Calculated properties

compound, symmetry, system, theory, calculated electronic band gap [eV]
Ba2CaMgC4O12, Pm, -, RS-DDH, 8.39
Y2Sc2AlN5, R3m, +1% uniaxial strain along [1-100], r2SCAN meta-GGA, 0.53